Calculated properties

r2SCAN+rVV10 on r2SCAN geometries run on an extra La atom in amorphous Ta3N5, charge +3, mean over cells (remark: not checked against measurements; a learned potential made the glass; a lower path may be missing) finished: barrier to migrate 10 Å from its lowest site = 6.52 eV